1. CdSnP2 (P-4m2), temperature: 300: Boltzmann equation in PET-MAD, on a structure that the potential relaxed and DFT didn't proportion of lattice thermal conductivity due to interband phonon tunnelling at 300 K (Boltzmann transport, machine-learned interatomic potential) 0.12 %, relative contribution of four-phonon processes to the scattering of heat-carrying modes at 300 K, from the Boltzmann transport equation with a machine-learned potential 18.7 %, cutoff MFP giving half of the total lattice thermal conductivity at 300 K by the BTE with a machine-learned force field 222.6 nm, lattice thermal conductivity κa at 300 K (Boltzmann transport, ML potential) 21.32 W/m-K, lattice thermal conductivity along the b axis at 300 K from the Boltzmann transport equation with a machine-learning potential 21.32 W/m-K, phonon thermal conductivity along the c axis at 300 K from the BTE with an ML potential 20.19 W/m-K; vs expt.: CdSnP2 (chalcopyrite, I-42d): thermal conductivity 14 W/(m K) (300 K)